DFT results

[PBE0@PBE] ZrPI, neutral Zr antisite on the I site (Zr_I) in a sheet, calculated in a cell of 36 atoms (remark: doubtful): valence band maximum below the vacuum level = 5.38 eV
[RPBE] Pb3Si2C [I-4m2]: average DOS within approximately ±0.2 eV of the Fermi level = 0.203 states/eV per atom
[PBEsol] (111) antifluorite Li2Se surface, 17.2 Å slab: valence band maximum below the vacuum level = 4.52 eV
[PBEsol] Al2GaScY2N6 [#5]: formation enthalpy = -1.27 eV/atom
[PBE] MoSeTe [P21/m], sheet, 1 layer: average DOS within approximately ±0.2 eV of the Fermi level = 0.329 states/eV per atom
[LDA] Sc9Al9S2N16 [P3], close pair (remark: doubtful: it includes the strain energy of another functional's geometry): E(pair) − E(isolated defects) = -1.253 eV
[r2SCAN] Cd5MgTe6 [#156], Cu-on-Cd substitution (Cu_Cd) (site 4 of 5), 1 out of 15 (remark: doubtful): total spin magnetic moment of the cell = 0.355 μB, max. atomic spin moment m_s = 0.090 μB
[PBEsol] NaCl-type HfC, neutral interstitial H (H_i), calculated in a cell of 32 atoms: average DOS within approximately ±0.4 eV of the Fermi level = 0.146 states/eV per atom
[PET-OMat-S (machine-learned potential)] TiAl [P-6m2], neutral Al-on-Ti antisite, 36-atom cell, Al-rich: formation enthalpy = -0.92 eV
[vdW-DF2] MnCaSi [#129], neutral Mn vacancy defect (Vac_Mn), calculated in a cell of 24 atoms: average DOS within approximately ±0.4 eV of the Fermi level = 0.724 states/eV per atom, spin polarization near the Fermi level = -2.39 %, total spin magnetic moment of the cell = 10.44 μB, max. atomic spin moment m_s = 2.125 μB
[PBEsol] SnCuAu2 [#99]: formation enthalpy = -0.05 eV/atom
[PBEsol] (110) CuIr surface [#123], 15.0 Å slab: E_surf = 2.49 J/m²